bare cubic TaN(100), distorted, C atom (bonded to 3 H and Al) of intact adsorbed AlMe3, coverage 0.65 per nm² by r²SCAN+rVV10 (remark: the thin slab distorts; the surface is metastable, as it has a lower form) => d(C–H) 1.10 Å, d(C–Al) 1.97 Å, vertical position with respect to the top non-H surface atom prior to adsorption 2.5 Å
Si(100)-(2×1), with one NH2 and one H on each dimer, and every NH2 on the same side of the row, C atom (bonded to H, 2 C and Mg; one of 7 alike) of intact adsorbed MgCp2, coverage 0.85 per nm² by r²SCAN+rVV10 (remark: partly dissociated, with a bond stretched by over 18%) => d(C–H) 1.08 Å, C-C bond distance 1.41 Å, d(C–Mg) 2.48 Å, vertical position with respect to the top non-H surface atom prior to adsorption 3.4 Å
pristine W(110), C atom (in C8H24N4Ta; bonded to 3 H and N; C-N 1.47 Å; one of 6 alike) of reacted Ta(NMe2)5 (split into C8H24N4Ta (on W) and C2H6N (on W)), adsorbed at a surface density of 0.88 × 10¹⁴ per cm² by r²SCAN+rVV10 (remark: other products may be lower) => d(C–H) 1.10 Å, vertical position with respect to the top non-H surface atom prior to adsorption 2.9 Å
α-quartz SiO2 (P3_221), nearest-neighbor C_O–H_i pair, C1 geometry, q = +1 by HSE06 at r²SCAN's lattice => length of the defect's C-H bond 1.094 Å
hydroxyl-terminated MgO(111) with 13.1 bridging OH groups per square nanometer, C atom (in C3H9Si; bonded to 3 H and Si; one of 3 alike) of the adsorbed product of the step O-H* + SiMe3(NMe2) → O-SiMe3* + HNMe2, adsorbed at a surface density of 1.09 × 10¹⁴ per cm² by r²SCAN+rVV10 (remark: the product may have lower forms) => d(C–H) 1.09 Å, d(C–Si) 1.89 Å, vertical position with respect to the top non-H surface atom prior to adsorption 2.7 Å
clean (110)-oriented GaAs surface, C atom (bonded to 3 H and C) of intact adsorbed acetic acid, adsorbed at a surface density of 0.74 × 10¹⁴ per cm² by r²SCAN+rVV10 => d(C–H) 1.09 Å, C-C bond distance 1.48 Å, vertical position with respect to the top non-H surface atom prior to adsorption 2.7 Å
Ge, nearest-neighbor C_Ge–H_i pair, trigonal C_3v center with net charge -1, cell parameters taken from experiment by DFT (PBEsol) => length of the C–H bond at the defect center in a supercell of 64 lattice sites with single-k-point sampling 1.124 Å
Ru(0001), with a full layer of H in fcc hollows, C atom (in CH4, which has no bond to the surface; bonded to 4 H) of reacted CH3 (turned into CH4 (with H from the slab, with no bond to the surface)), coverage 0.99 per nm² by r²SCAN+rVV10 (remark: other products may be lower) => d(C–H) 1.09 Å, vertical position with respect to the top non-H surface atom prior to adsorption 3.6 Å
pristine Cu(111), C atom (bonded to 2 H, C and Al; one of 2 alike) of intact adsorbed AlEt3, adsorbed at a surface density of 1.14 × 10¹⁴ per cm² by r²SCAN+rVV10 => d(C–H) 1.10 Å, C-C bond distance 1.53 Å, d(C–Al) 2.00 Å, vertical position with respect to the top non-H surface atom prior to adsorption 3.0 Å
bare C54-phase TiSi2(001), C atom (bonded to H, C and N) of intact adsorbed pyridine, adsorbed at a surface density of 0.64 × 10¹⁴ per cm² by r²SCAN+rVV10 (remark: the thin slab distorts; the surface is metastable, as it has a lower form) => d(C–H) 1.08 Å, C-C bond distance 1.36 Å, d(C–N) 1.40 Å, vertical position with respect to the top non-H surface atom prior to adsorption 2.6 Å
TiO2(001) (anatase, hydroxylated, terminal OH at 4.7 nm⁻²), C atom (in C2H6In; bonded to 3 H and In; one of 2 alike) of the adsorbed product of the step O-H* + InMe3 → O-InMe2* + CH4, adsorbed at a surface density of 0.78 × 10¹⁴ per cm² by r²SCAN+rVV10 (remark: the real surface's full reconstruction is left out; the product may have lower forms) => d(C–H) 1.09 Å, d(C–In) 2.14 Å, vertical position with respect to the top non-H surface atom prior to adsorption 2.3 Å
pristine (0001) facet of α-phase Al2O3, C atom (bonded to 3 H and N; one of 4 alike) of intact adsorbed Hf(NEtMe)4, adsorbed at a surface density of 0.73 × 10¹⁴ per cm² by r²SCAN+rVV10 => d(C–H) 1.09 Å, d(C–N) 1.48 Å, vertical position with respect to the top non-H surface atom prior to adsorption 2.8 Å
gaseous (bis(trimethylsilyl)amido)diethylindium (InEt2(hmds)), C atom (bonded to 2 H, C and In; one of 2 alike), isolated molecule by r²SCAN+rVV10 => d(C–H) 1.09 Å, C-C bond distance 1.52 Å, d(C–In) 2.17 Å
pristine Mo(110), C atom (in C6H13S; bonded to 2 H, C and S) of reacted HexSH (split into C6H13S (on Mo) and H (on Mo)), adsorbed at a surface density of 0.89 × 10¹⁴ per cm² by r²SCAN+rVV10 (remark: other products may be lower) => d(C–H) 1.09 Å, C-C bond distance 1.52 Å, d(C–S) 1.86 Å, vertical position with respect to the top non-H surface atom prior to adsorption 3.6 Å
gaseous (cyclopentadienyl)trimethoxotitanium (TiCp(OMe)3), C atom (bonded to H, 2 C and Ti; one of 5 alike), free gas-phase molecule by r²SCAN+rVV10 => d(C–H) 1.08 Å, smallest bonded C–C distance 1.41 Å, d_max(C–C) 1.42 Å, d(C–Ti) 2.41 Å
hydroxylated m-ZrO2(-111) slab with 4.5 bridge-bonded OH per nm² of surface, C atom (in C11H24HfN3; bonded to 3 H and N; one of 6 alike) of reacted HfCp(NMe2)3 (turned into C11H24HfN3 (with H from the slab, on O)), adsorbed at a surface density of 0.75 × 10¹⁴ per cm² by r²SCAN+rVV10 (remark: other products may be lower) => d(C–H) 1.10 Å, d(C–N) 1.45 Å, vertical position with respect to the top non-H surface atom prior to adsorption 1.8 Å